{"formula": "bcc Mo Σ5 (310)[001] symmetrical tilt grain boundary containing Mn", "case": "substituting for Mo, 1.27 solute atoms per nm²", "xc": "r2SCAN", "min. Mn-Mo interatomic distance, d_min [Å]": 2.52, "QTAIM (Bader) atomic charge of the Mn solute [e]": 0.16, "expansion normal to the boundary relative to the clean boundary [Å]": -0.02}